Formula; Symmetry; Case; Functional; Result
NbPd2; -; (010) film, about 10 Å thick, with Ag for the outermost Pd; HSE; DOS near E_F (about ±0.2 eV) 0.504 states/eV per atom
Ir5Rh (110); Amm2, #38; d_slab = 3.5 Å; HSE; DOS near E_F (about ±0.2 eV) 0.879 states/eV per atom
Au2Pd5Zn2 (001); C2/m, #12; d_slab = 11.3 Å; WC; DOS near E_F (about ±0.2 eV) 0.624 states/eV per atom
Ni2Se3 (10-11); R-3c, #167; d_slab = 10.0 Å; HSE; DOS near E_F (about ±0.2 eV) 0.353 states/eV per atom
Al2Ir3Mn (10-10); P-3m1, #164; d_slab = 3.7 Å; r2SCAN+SOC; "DOS near E_F (about ±0.2 eV) 0.919 states/eV per atom; maximum site-projected spin moment 3.664 μB; maximum absolute local orbital moment 0.073 μB"
CoTh; -; (001)-cut slab, film thickness ~8 Å; GGA-PBEsol; DOS near E_F (about ±0.2 eV) 0.910 states/eV per atom
Ge2LaMgPd2; -; (10-10)-cut slab, approximately 8 Å thick, indexed in the ordered unit cell, with Pt on the outermost Pd sites; r²SCAN; DOS near E_F (about ±0.2 eV) 0.400 states/eV per atom
Al3NiRh2; P4/mmm, #123; -; r2SCAN+SOC; DOS near E_F (about ±0.2 eV) 0.393 states/eV per atom